Calculated properties

We ran LAK on r²SCAN geometries on a Ga atom (bonded to 4 O; 3.91 Å from the defect) at an O vacancy holding one H (charge -1; as H on metal; the missing O was bonded to 1 In, 2 Ga and 1 Zn; nearest metals Ga at 2.0 Å, Zn at 2.0 Å, Ga at 2.2 Å, In at 2.4 Å and Zn at 3.3 Å) in am-InGaZnO₄ (remark: such values missed their lab check; a learned potential made the glass; it may ionize in a larger cell; metals trap two of the electrons, and in HSE06 such forms are almost never as stable as charge +1) and found that its gallium-71 quadrupolar coupling C_Q is 19.1 MHz.
We ran r²SCAN on a Ga atom (bonded to 4 O; 3.47 Å from the defect) at an O vacancy (charge 0; the missing O was bonded to 3 Ga; nearest metals Ga at 1.5 Å, Ga at 1.6 Å, Ga at 2.2 Å, Ga at 3.5 Å and Ga at 3.9 Å) in amorphous oxide of In and Ga in the atomic ratio 1:5 (remark: such values missed their lab check; a learned potential made the glass; the sign means little, as η is near 1) and found that its gallium-71 quadrupolar coupling C_Q is -19.3 MHz and its electric field gradient asymmetry parameter is 0.98.